- NaGaSeTe (space group R3m), lattice fixed to that of InGaSeTe: rev-vdW-DF2 mean density of states in a window of roughly ±0.2 eV centred on E_F 0.970 states/eV per atom, Fermi-surface average of v_F 2.754 10⁵ m/s
- Ni2CuSn (space group F-43m), at 6 GPa: LDA mean density of states in a window of roughly ±0.2 eV centred on E_F 0.545 states/eV per atom, Fermi-surface average of v_F 6.258 10⁵ m/s